formula & space group & method & volume per atom [Å³/atom] \\
\hline
InBPSb & Pmm2 & hybrid DFT (HSE06) & 21 \\